rhombohedral Co3 Fe2 Ni2 [No. 160]
functional: r2SCAN+rVV10
magnetic moment: 1.8 Bohr magnetons per atom

tetragonal B2 C1 Co2 Gd1 [No. 139], (100) surface, film thickness 3.5 Å
functional: r2SCAN
magnetic moment: 1.5 Bohr magnetons per atom

FeCoGa [I4mm], (100) surface, 4.3 Å film
functional: HSE06
magnetic moment: 1.7 Bohr magnetons per atom

Pt4Ni [I4/m]
functional: r2SCAN
magnetic moment: 0.5 Bohr magnetons per atom

rhombohedral Co3 Zn1 [No. 166], (101̄0) surface, film thickness 6.5 Å
functional: PBEsol
magnetic moment: 1.2 Bohr magnetons per atom

orthorhombic Au2 Co2 Mn2 N1 Ni2 [No. 69]
functional: PBEsol+SOC
magnetic moment: 1.0 Bohr magnetons per atom

tetragonal Al1 Fe1 Ga1 [No. 107], (110) surface, film thickness 10.7 Å
functional: PBEsol
magnetic moment: 0.2 Bohr magnetons per atom

cubic Mn3 Pt1 [No. 221], (111) surface, film thickness 4.1 Å
functional: HSE06
magnetic moment: 3.1 Bohr magnetons per atom

orthorhombic Ag1 Co2 F8 Ni1 [No. 65]
functional: HSE06
remark: not the ground state
magnetic moment: 0.8 Bohr magnetons per atom

monoclinic S1 Se7 Sn3 V1 [No. 8]
functional: HSE06+D3(BJ)
magnetic moment: 0.1 Bohr magnetons per atom

trigonal Fe2 O6 Sr1 [No. 162]
functional: PBEsol
remark: not the ground state
magnetic moment: 0.7 Bohr magnetons per atom

orthorhombic As1 Co2 La1 N1 [No. 63]
functional: r2SCAN
magnetic moment: 0.6 Bohr magnetons per atom